Computed values

Calculations on NiSi [Pnma] (MnP-type phase, cell edges b < a < c, stretched along [010] with zero transverse and shear stresses) with r²SCAN yield a shortest interatomic distance d(Si–Si) at the highest stress for pairs that were neighbours before straining of 2.84 Å, a max. Si-Si interatomic distance at max. stress (zero-strain neighbor list) of 2.84 Å, a d_min(Ni–Si) at peak stress (neighbor pairs of the unstrained lattice) of 2.31 Å, a largest separation of initially neighbouring nickel and silicon atoms at the highest stress reached of 2.51 Å, a shortest interatomic distance d(Ni–Ni) at the highest stress for pairs that were neighbours before straining of 2.56 Å and a max. Ni-Ni interatomic distance at max. stress (zero-strain neighbor list) of 2.63 Å.